- orthorhombic (Pca2_1) HfO2(001) ferroelectric capacitor with Ta-terminated TaC(111) electrodes at zero bias, d = 8 cation planes, B1-phase TaC strained to be commensurate with the film, one domain, abrupt junctions, P referred to the cubic fluorite parent phase: PBEsol with a finer k-mesh on r2SCAN+rVV10 geometries (remark: the same calculation in r2SCAN+rVV10 missed its lab check; includes any change in the interface's bonding) change in electron barrier height on polarisation reversal (pointing away from the electrode minus towards it) -0.77 eV